Computed values

## Zr4C3O (space group Cmmm), F substituting for O, 1 in 4
WC results
electronic density of states near the Fermi level (within about 0.4 eV): 0.266 states/eV per atom

## URuGa5 (space group P4/mmm), neutral Ru vacancy, 28-atom cell
DFT-PBEsol results
electronic density of states near the Fermi level (within about 0.4 eV): 0.889 states/eV per atom
total spin moment per cell: 0.000 Bohr magnetons
maximum atom-resolved spin moment: 1.709 Bohr magnetons

## SrCa3Rh (space group R-3m, no. 166), cadmium replacing calcium, 1 in 21
rev-vdW-DF2 results
electronic density of states near the Fermi level (within about 0.4 eV): 0.729 states/eV per atom

## Sc2Pd3Au4 (space group C2/m, no. 12)
DFT (LDA) results
electronic density of states near the Fermi level (within about 0.4 eV): 0.456 states/eV per atom